When Re3Ru4Pt (P-6m2) is calculated with DFT-r2SCAN, the bulk modulus is 358 GPa.
We ran anisotropic Eliashberg theory in r²SCAN on ScFeSi3 (I4mm) (spin-orbit: if heavy) and found that its anisotropic Eliashberg T_c (r2SCAN, with any spin-orbit correction) is 1.9 K.
We ran PBE0 on scheelite-type cesium perrhenate and found that its calculated minimum direct band gap is 6.89 eV, its ρ is 4.75 g/cc and its decomposition energy (negative if stable) is -222 meV atom⁻¹. In experiments on CsReO4 (orthorhombic H0_4, Pnma), the density is 4.99 g/cm³.
We ran r²SCAN+rVV10 on Ge3SiTe6 (P1) and found that its ρ is 4.96 g/cc, its decomposition energy (negative if stable) is 2 meV atom⁻¹ and its cohesive energy is 3.27 eV per atom.
When the (1 0 0) face of B2Cu2Se3Te (P21, no. 4) is calculated with DFT-r2SCAN, the E_surf is 0.21 J/m^2.
When AlLaO6W (P312, no. 149) (temperature: 300) is calculated with Boltzmann equation in PET-MAD, on a structure that the potential relaxed and DFT didn't, the MLIP-BTE fraction of phonon thermal conductivity arising from intermode tunneling at 300 K is 10.76 %, the proportion of heat-carrying phonon scattering due to 4-phonon interactions at 300 K (Peierls-Boltzmann equation, machine-learning force field) is 4.4 %, the Λ at κ_cum/κ_L = 0.5 (MLP-based phonon BTE, 300 K) is 8.0 nm, the aa component of the lattice thermal conductivity tensor at 300 K (phonon Boltzmann equation, ML interatomic potential) is 3.06 W/mK, the κ_ph,b (300 K, MLIP + BTE) is 3.06 W/mK and the lattice thermal conductivity along the c axis at 300 K (BTE, MLIP) is 3.24 W/mK.
When BiScS3 (Pnma) is calculated with r²SCANh, of the electrons alone, at long wavelengths, the birefringence Δn is 0.022 and the real part of the refractive index is 3.005.
We ran an independent-particle absorption spectrum (r²SCAN+U+rVV10) on CuO3Y (Pnma, no. 62) and found that its maximum theoretical power conversion efficiency (PCE) of a solar absorber layer 30 nm thick is 8.8 %.
We ran DFT-r2SCAN on NNbO7Ti3 (Cm, no. 8) and found that its ρ is 4.24 g/cc, its decomposition energy (negative if stable) is 37 meV atom⁻¹ and its cohesive energy is 6.72 eV per atom.
When the (1 0 0) face of AsCd2InS2 (Cmc21, no. 36) is calculated with DFT-r2SCAN, the IP is 5.71 eV.
When Dy2LiO6Ta (P21/c, no. 14) is calculated with DFT-HSE06 (remark: 4f levels left out), the calculated minimum direct band gap is 5.89 eV.
We ran DFT-r2SCAN on As2CaO6 (P63/mcm, no. 193) and found that its bulk modulus is 133 GPa.